DFT results

orthorhombic W2S3Se (Imm2, orthorhombic) by r2SCAN => mass density 7.883 g/cc, average nearest-neighbor distance ⟨dNN⟩ 2.430 Å, unit cell dimension a 6.826 Å, cell length b 6.868 Å, lattice parameter c 9.756 Å, avg. NN distance at the W site (6 neighbors) 2.475 Å